First-principles data

## TiSbSe$_{4}$ (C2/m)
rVV10 results
formation energy: -0.58 eV per atom

## Nb2Sn (I4/mmm)
r2SCAN+SOC results
formation energy: -0.20 eV per atom

## Ca$_{3}$Ni$_{7}$Ge$_{2}$ (R$\bar{3}$m)
DFT-r2SCAN results
formation energy: -0.29 eV per atom

## Sc$_{2}$Ta$_{5}$VRu$_{8}$ (I4/mmm)
DFT-r2SCAN results
formation energy: -0.52 eV per atom

## Sc$_{2}$BiSbTe$_{6}$ (Pm)
rev-vdW-DF2 results
formation energy: -0.69 eV per atom

## Ni$_{3}$Au$_{2}$CuSn$_{6}$ (P$\bar{3}$1m)
MACE-MPA-0 (machine-learned potential) results
formation energy: -0.19 eV per atom

## Au1 Cl1 Te2 (No. 8)
vdW-DF2 results
remark: doubtful: it includes the strain energy of another functional's geometry
formation energy: -0.27 eV per atom

## Ca2Pd5PtAl4 (Cmmm)
SevenNet-0 (machine-learned potential) results
formation energy: -0.89 eV per atom

## Ni$_{3}$AgSn$_{2}$Sb (Cm)
DFT-HSE06 results
remark: doubtful: it includes the strain energy of another functional's geometry
formation energy: -0.14 eV per atom

## Zn$_{2}$TiSnO$_{6}$ (R3)
RPA@r2SCAN results
remark: doubtful: it includes the strain energy of another functional's geometry
formation energy: -2.20 eV per atom

## Sr$_{2}$Pd$_{4}$InGa (C2/c)
SCAN+rVV10 results
remark: doubtful: it includes the strain energy of another functional's geometry
formation energy: -0.72 eV per atom

## Y$_{4}$PoTe$_{3}$ (Pm$\bar{3}$m)
DFT-r2SCAN results
formation energy: -1.43 eV per atom

## CaPt$_{4}$Ge$_{2}$ (P4$_{2}$/mnm)
DFT-PBEsol results
formation energy: -0.70 eV per atom

## CsRb$_{3}$Ni$_{2}$Bi$_{4}$ (Amm2)
PET-OMat-S+D3(BJ) (machine-learned potential) results
formation energy: -0.16 eV per atom

## Fe$_{3}$Co$_{2}$Pt$_{4}$ (C2/m)
MACE-MPA-0 (machine-learned potential) results
formation energy: -0.15 eV per atom

## Mg2Cd3Se2Te3 (I-4m2)
DFT-PBEsol results
formation energy: -0.62 eV per atom

## YLuS$_{3}$ (Cmcm)
PET-MAD-S 1.6 (machine-learned potential) results
formation energy: -2.39 eV per atom

## Cu$_{2}$Sb$_{2}$Se$_{5}$ (C2/m), two-dimensional crystal, 1L nanosheet
rVV10 results
formation energy: -0.04 eV per atom

## NaCaClBr$_{2}$ (Cmcm)
DFT-HSE06 results
formation energy: -2.13 eV per atom

## Li$_{2}$Hf$_{3}$ZrN$_{6}$ (Cm)
PET-OMat-S (machine-learned potential) results
formation energy: -1.59 eV per atom

## ScTiN (Pnma)
DFT-PBEsol results
formation energy: -1.35 eV per atom

## Fe$_{13}$In$_{2}$Ga (Amm2)
DFT-PBEsol results
formation energy: 0.08 eV per atom

## cobalt sesquiselenide (R$\bar{3}$c)
DFT-PBEsol results
formation energy: -0.35 eV per atom

## CrPt3 (P63/mmc)
r2SCAN+rVV10 results
formation energy: -0.24 eV per atom

## Ta$_{3}$WMn$_{2}$ (P4/mmm)
SOGGA results
remark: doubtful: it includes the strain energy of another functional's geometry
formation energy: -0.16 eV per atom

## Ba$_{4}$C$_{4}$BrCl (C2)
TM results
formation energy: -0.88 eV per atom

## Pd$_{2}$CuAl$_{3}$ (P4/mmm)
TM results
remark: doubtful: it includes the strain energy of another functional's geometry
formation energy: -0.63 eV per atom

## Nb$_{2}$Ru$_{2}$CN (Imma)
PET-OMat-S (machine-learned potential) results
formation energy: -0.40 eV per atom

## In3Ga2PSb4 (Imm2)
DFT-PBEsol results
formation energy: -0.08 eV per atom

## Cu2ZrS3 (P21/m)
r2SCAN+D3(BJ) results
formation energy: -1.00 eV per atom

## V$_{2}$Pd (P4/nmm)
DFT-r2SCAN results
formation energy: -0.20 eV per atom

## Ir$_{7}$Rh$_{3}$ (C2/m)
MACE-MPA-0 (machine-learned potential) results
formation energy: -0.01 eV per atom